First-principles data

Compound; Symmetry; System; Theory; Remark; Result
C3H10CaCl2N2O4; P-1; electrons; HSE06 + spin-orbit coupling; The electrons are so heavy that they may hop rather than move in bands, which the calculation assumes; "highest power factor over relaxation time (300 K) 5.2 ×10¹⁰ W/(m K² s); highest power factor over relaxation time (600 K) 6.6 ×10¹⁰ W/(m K² s); highest power factor over relaxation time (900 K) 7.2 ×10¹⁰ W/(m K² s)"
CdBeS2; I-42d; -; r²SCAN; -; static dielectric constant 8.9
BiCuS2; Pnma; -; r2SCAN+rVV10; without LO-TO splitting; highest zone-center phonon 329 cm⁻¹
Zn2Si2AsP3; C2; electrons; HSE06 + spin-orbit coupling; -; "highest power factor over relaxation time (300 K) 9.5 ×10¹⁰ W/(m K² s); highest power factor over relaxation time (600 K) 26 ×10¹⁰ W/(m K² s); highest power factor over relaxation time (900 K) 50 ×10¹⁰ W/(m K² s)"
KNaThF6; P-3; holes; HSE06 + spin-orbit coupling; The holes are so heavy that they may hop rather than move in bands, which the calculation assumes; "Seebeck coefficient at 900 K (doping 1e+18 per cm³) 869 μV/K; Seebeck coefficient at 900 K (doping 1e+19 per cm³) 671 μV/K; Seebeck coefficient at 900 K (doping 1e+20 per cm³) 472 μV/K; Seebeck coefficient at 900 K (doping 1e+21 per cm³) 272 μV/K"
ZnInPS; R3m; -; r²SCAN; -; highest polar longitudinal frequency 366 cm-1
Ga7Te10; R32; p-type transport; HSE; -; "Seebeck coefficient at 300 K (doping 1e+18 per cm³) 630 μV/K; Seebeck coefficient at 300 K (doping 1e+19 per cm³) 431 μV/K; Seebeck coefficient at 300 K (doping 1e+20 per cm³) 231 μV/K; Seebeck coefficient at 300 K (doping 1e+21 per cm³) 5 μV/K"
BaMnIrO6; P312; -; r2SCAN+U; -; "rms displacement at 298 K (Ba, c) 0.078 Å; rms displacement at 298 K (Ba, perpendicular to c) 0.104 Å; rms displacement at 298 K (Mn, c) 0.084 Å; rms displacement at 298 K (Mn, perpendicular to c) 0.067 Å; rms displacement at 298 K (Ir, c) 0.079 Å; rms displacement at 298 K (Ir, perpendicular to c) 0.063 Å"
MnSnGeO6; P4_2nm; -; r2SCAN+U; -; "rms displacement along one axis at 0 K (Mn) 0.033 Å; rms displacement along one axis at 0 K (Sn) 0.029 Å; rms displacement along one axis at 0 K (Ge) 0.032 Å; rms displacement along one axis at 0 K (O) 0.051 Å"
Pb5As3O9Cl; P6_3/m; Pb 4f7/2; HSE; -; binding energy from the valence band top 135.17 eV
thorium germanate; I4_1/amd; conduction electrons; r2SCAN + spin-orbit coupling; -; "Seebeck coefficient at 600 K (doping 1e+18 per cm³) -508 μV/K; Seebeck coefficient at 600 K (doping 1e+19 per cm³) -312 μV/K; Seebeck coefficient at 600 K (doping 1e+20 per cm³) -136 μV/K"
BaSb3; C2/m; -; r2SCAN + spin-orbit coupling; The undoped crystal's own electrons and holes change the coefficient by 10 μV/K or more up to 10²⁰ per cm³ at 300 K, up to 10²⁰ at 600 K and up to 10²¹ at 900 K, and the second set's often at heavier doping and lower temperature too. Those values, of which some even have their sign reversed, hang on the overlap, and on giving electrons and holes the same relaxation time. r2SCAN can close a real gap. HSE06 gives these bands no gap; "undoped Seebeck coefficient (third, 300 K) -8 μV/K; undoped Seebeck coefficient (third, 600 K) -32 μV/K; undoped Seebeck coefficient (third, 900 K) -52 μV/K"